Computed values

Crystal  System  Method  Remark  Orders of magnitude by which uptake on Ru(0001) is faster than on SiO2 at 150 °C  Orders of magnitude by which uptake on Ru(0001) is faster than on SiO2 at 250 °C
bare Ru(0001) versus amorphous SiO2 with 4.1 OH per nm²  initial uptake of tris(dimethylamino)silane after the inhibitor (dimethylamino)trimethylsilane (100 Pa; a full layer wherever it stays), precursor at 10 Pa  transition-state theory on r2SCAN+rVV10 (no better than guessing on published processes)  this method missed its lab check on sticking probabilities; first steps on ideal surfaces, not a film's selectivity; one patch of a glass that a learned potential made; the slab has a lower form; this approach missed its lab check on selectivity; uptake on Ru(0001) is rough; uptake on SiO2 is rough  16.9  13.9